DFT results

α-cristobalite SiO2(101) surface with 4.9 single silanol groups per nm², band of the antisymmetric Hf-Cl stretch of Cl bonded to Hf (one mode per cell) at the reacting site after the step Ga-O-H* + HfCl4 → Ga-O-HfCl3* + HCl (earlier: GaMe3 binds at O-H and loses Me as CH4, then H2O replaces the grafted group's Me with OH, releasing CH4 (twice)), 1.6 nm² per periodic cell by r2SCAN+rVV10 (remark: such values missed their lab check in r2SCAN+rVV10; the product may have lower forms; less sure, as it couples to atoms that were held) → harm. freq. 358 cm⁻¹, harmonic wavenumber after deuteration (H → D) 356 cm⁻¹
InGaZnO4 (amorphous, surface OH: 6.9 nm⁻²), band of the rock of CH3 bonded to N (mixed with the umbrella of CH3 bonded to Si; the highest in wavenumber of 4 such; one mode per cell) at the reacting site before the step O-H* + O-SiMe2(NMe2)* → (O)2SiMe2* + HNMe2 (earlier: SiMe2(NMe2)2 binds at O-H and loses NMe2 as HNMe2), 1.2 nm² per periodic cell by r2SCAN+rVV10 (remark: such values missed their lab check in r2SCAN+rVV10; one small patch, and a learned potential made the glass) → harm. freq. 1274 cm⁻¹
ferroelectric orthorhombic hafnium oxide, silicon–oxygen complex (Si_Hf–O_i), charge +2, at a 3-fold site of O, C1 symmetry, local vibrational mode: the 4th highest of 4, mainly a stretch of O-O by DFT-r2SCAN (remark: its lab check passed, but had no case like this) → harm. freq. 836 cm⁻¹, harmonic wavenumber ν̃ of the doubly ¹⁸O-labelled defect (both ¹⁶O replaced) 816 cm⁻¹, localized-mode frequency in the harmonic approximation with an O at 1.49 Å from the defect's O labeled as ¹⁸O rather than ¹⁶O 814 cm⁻¹
β-silicon nitride (#176), germanium–silicon complex (Ge_Si–Si_N), charge +2, Cs symmetry, local vibrational mode: the highest of 3, mainly a stretch of N-Si by PBEsol at r2SCAN's lattice (remark: may lie within the host's longitudinal optical band) → harm. freq. 1126 cm⁻¹